Simulation summary

- Zn5Cd3Te8 in R3m: HSE06 a 7.707 Å, b lattice parameter 4.450 Å, c lattice constant 29.35 Å
- Al2Cu4HfCa in P-6m2: r²SCAN a 4.232 Å, c lattice constant 8.501 Å